Calculated properties

W2MoO9 (P-3m1), +3% biaxial strain in the (0001) plane / GGA-PBE (remark: doubtful: the gap is so narrow that the bands may be inverted) / mean electron effective mass 0.23 electron masses